{"formula": "Ni5Ir4Si4", "sg": "No. 87", "xc": "DFT (r2SCAN)", "σ_abs/V for a small spherical nanoparticle in water at λ = 400–700 nm [μm²/μm³]": 16, "σ_abs/V for a small spherical nanoparticle in water at λ = 700–1350 nm [μm²/μm³]": 4.5}
{"formula": "Ca3Al2N4", "sg": "No. 52", "xc": "DFT (r2SCAN)", "calculated E_g [eV]": 3.04}
{"formula": "Sn3As4", "sg": "C2/m", "xc": "r²SCAN+rVV10", "5s orbital population per Sn atom (occupied states)": 1.5, "occupied Sn 5s band center relative to the Fermi level [eV]": -7.15, "5p orbital population per Sn atom (occupied states)": 2.2, "4s orbital population per As atom (occupied states)": 1.7, "occupied As 4s band center relative to the Fermi level [eV]": -10.91, "4p orbital population per As atom (occupied states)": 3.5}
{"formula": "SrRh2SnSb", "sg": "P4/nmm", "xc": "DFT (r2SCAN)", "(ρλ)_max (worst transport axis) [×10⁻¹⁶ Ω m²]": 25.4}
{"formula": "C6H8O4", "sg": "No. 1", "xc": "r²SCAN+rVV10 shifted to the HSE06 gap", "long-wavelength index of refraction": 1.62, "ion-clamped dielectric constant": 2.64, "n at 589 nm": 1.65, "long-wavelength refractive-index anisotropy": 0.278, "birefringence at 589 nm": 0.305, "reciprocal dispersive power": 42}
{"formula": "Ni3O4", "sg": "Cmmm", "xc": "r²SCAN+U", "splitting between the top valence band and the next same-spin band [eV]": 0.02}
{"formula": "Ag5ZnIn", "sg": "P4/mmm", "xc": "DFT (r2SCAN)", "ΔH_f [eV/atom]": 0.04}
{"formula": "MgNb2Co3Bi3", "sg": "Cc", "xc": "DFT (r2SCAN)", "pressure derivative of the band gap [meV/GPa]": 9.7, "calculated bandgap volume deformation potential α_V [eV]": -1.25, "calculated dE_g^dir/d ln V [eV]": -0.59, "bulk modulus (K) [GPa]": 128}
{"formula": "ordered SnTe0.75S0.25", "sg": "No. 31", "xc": "r²SCAN+rVV10", "a-axis hole effective mass [m0]": 0.24, "hole mass parallel to the c-axis [m0]": 0.29, "hole effective mass along b [m0]": 0.36}
{"formula": "Tl3MnSn2Te6", "sg": "No. 12", "xc": "r²SCAN+rVV10", "calculated E_g [eV]": 0.00}
{"formula": "Rh4Sn3Te", "sg": "No. 6", "xc": "DFT (r2SCAN)", "absorptive part ε_2 of the interband dielectric function averaged from 800 to 2500 nm": 24}
{"formula": "Ti6Pd5Ge", "sg": "No. 65", "xc": "DFT (r2SCAN)", "Ti 3d partial density of states at the Fermi level per eV per Ti atom": 1.05, "Pd 4d partial density of states at the Fermi level per eV per Pd atom": 0.24, "Ge 4s partial density of states at the Fermi level per eV per Ge atom": 0.027, "Ge 4p partial density of states at the Fermi level per eV per Ge atom": 0.19}
{"formula": "SrTiSb2", "sg": "No. 166", "xc": "r²SCAN+rVV10", "elastic tensor component C11 [GPa]": 94.3, "elastic tensor component C12 [GPa]": 29.4, "elastic tensor component C13 [GPa]": 45.4, "elastic tensor component C33 [GPa]": 92.6, "elastic tensor component C44 [GPa]": 47.5, "elastic tensor component C14 [GPa]": 22.3}
{"formula": "PdPt3Ga4", "sg": "No. 146", "xc": "DFT (r2SCAN)", "electric field gradient V_zz at Pd [×10²¹ V/m²]": 1.38, "EFG asymmetry parameter η at the Pd site": 0.00, "magnitude of the Pd quadrupole coupling constant [MHz]": 22.1, "Pd NQR frequency ν_NQR (highest line) [MHz]": 6.62}
{"formula": "Ca2Pd7", "sg": "No. 166", "xc": "DFT (r2SCAN)", "electronic density of states at the Fermi level N(E_F) [per eV per atom]": 0.77}
{"formula": "BaBiF7", "sg": "No. 205", "xc": "DFT (r2SCAN)", "Bi–F nearest-neighbor distance [Å]": 2.04, "Ba–F nearest-neighbor distance [Å]": 2.76}